Computed values

Task: estimate the PBE result for a (11-20) slab of AuCuSn2 (P-3m1, trigonal) (thickness t = 8.6 Å).
Answer: density of states within about 0.2 eV of the Fermi level 0.438 states/eV per atom

Task: estimate the r2SCAN result for a (110) slab of Nb2WCrN2 (P4mm, tetragonal) (thickness t = 4.3 Å) (remark: doubtful).
Answer: density of states within about 0.2 eV of the Fermi level 0.521 states/eV per atom

Q: What does PBEsol give for β-NiS?
A: The density of states within about 0.2 eV of the Fermi level is 0.470 states/eV per atom.

Task: estimate the PBEsol result for InGaSbBi (R3m, rhombohedral).
Answer: density of states within about 0.2 eV of the Fermi level 0.102 states/eV per atom

Task: estimate the r2SCAN result for FeNiP4 (P2/m, monoclinic).
Answer: density of states within about 0.2 eV of the Fermi level 0.144 states/eV per atom, spin polarisation near the Fermi level 16.28 % and largest spin moment on one atom 0.713 μB

Task: estimate the PBE result for CoAgCu (P21/m, monoclinic).
Answer: density of states within about 0.2 eV of the Fermi level 0.826 states/eV per atom, spin polarisation near the Fermi level -64.28 % and largest spin moment on one atom 1.719 μB

Q: What does r2SCAN give for V2MnCo (P4/mmm, tetragonal) (remark: doubtful)?
A: The density of states within about 0.2 eV of the Fermi level is 0.547 states/eV per atom, the mean Fermi velocity is 3.029 10⁵ m/s, the spin polarisation near the Fermi level is 57.09 % and the largest spin moment on one atom is 1.379 μB.

Task: estimate the WC result for a (11-20) slab of AgAl (R-3m, rhombohedral) (thickness t = 10.2 Å).
Answer: density of states within about 0.2 eV of the Fermi level 0.378 states/eV per atom

Task: estimate the r2SCAN result for the (11-20) surface of FeCo3 (P-6m2) (7.4 Å film).
Answer: density of states within about 0.2 eV of the Fermi level 0.707 states/eV per atom and largest spin moment on one atom 3.072 μB

Task: estimate the PBE result for the (110) surface of W (Im-3m) (4.5 Å film).
Answer: density of states within about 0.2 eV of the Fermi level 1.001 states/eV per atom

Task: estimate the r2SCAN result for a (101) slab of SrFe2As2 (I4/mmm, tetragonal) (thickness t = 7.5 Å).
Answer: density of states within about 0.2 eV of the Fermi level 0.495 states/eV per atom, spin polarisation near the Fermi level 14.46 % and largest spin moment on one atom 2.596 μB

Q: What does LDA give for AgCuAl2 (P4mm, tetragonal)?
A: The density of states within about 0.2 eV of the Fermi level is 0.371 states/eV per atom.

Task: estimate the PBEsol result for a (100) slab of GaAl (Aem2, orthorhombic) (thickness t = 18.3 Å) (remark: doubtful).
Answer: density of states within about 0.2 eV of the Fermi level 0.199 states/eV per atom

Task: estimate the RPBE result for a (0001) slab of Ru3Ga (P63/mmc, hexagonal) (thickness t = 6.5 Å).
Answer: density of states within about 0.2 eV of the Fermi level 1.195 states/eV per atom, spin polarisation near the Fermi level -19.21 % and largest spin moment on one atom 0.356 μB

Q: What does LDA give for L12 PtNi3 (Pm-3m)?
A: The density of states within about 0.2 eV of the Fermi level is 1.769 states/eV per atom, the spin polarisation near the Fermi level is -61.59 % and the largest spin moment on one atom is 0.650 μB.

Q: What does vdW-DF-cx give for a (101) slab of Ni2B (I4/mcm, tetragonal) (thickness t = 4.8 Å) (remark: doubtful)?
A: The density of states within about 0.2 eV of the Fermi level is 0.511 states/eV per atom.

Q: What does r2SCAN give for Cu2Zn (I4/mmm, tetragonal)?
A: The density of states within about 0.2 eV of the Fermi level is 0.282 states/eV per atom.

Q: What does PBE give for L12 LiAl3?
A: The density of states within about 0.2 eV of the Fermi level is 0.306 states/eV per atom and the mean Fermi velocity is 12.15 10⁵ m/s.

Task: estimate the LDA result for a (010) slab of Hf2TiCN2 (Imm2, orthorhombic) (thickness t = 6.8 Å).
Answer: density of states within about 0.2 eV of the Fermi level 0.276 states/eV per atom

Q: What does PBEsol give for the (010) surface of ZrTiSi2 (Pmc21) (10.3 Å film)?
A: The density of states within about 0.2 eV of the Fermi level is 0.718 states/eV per atom.

Task: estimate the PBE result for a (11-20) slab of γ-MoC (P-6m2, hexagonal) (thickness t = 8.7 Å).
Answer: density of states within about 0.2 eV of the Fermi level 0.470 states/eV per atom

Q: What does PBEsol give for a (110) slab of GdYN2 (P4/mmm, tetragonal) (thickness t = 7.3 Å)?
A: The density of states within about 0.2 eV of the Fermi level is 0.016 states/eV per atom and the largest spin moment on one atom is 6.786 μB.

Task: estimate the revPBE result for a (100) slab of CoB (Pnma, orthorhombic) (thickness t = 10.2 Å) (remark: doubtful).
Answer: density of states within about 0.2 eV of the Fermi level 0.545 states/eV per atom

Q: What does PBE give for hcp Pt (P63/mmc, hexagonal)?
A: The density of states within about 0.2 eV of the Fermi level is 1.936 states/eV per atom and the mean Fermi velocity is 3.665 10⁵ m/s.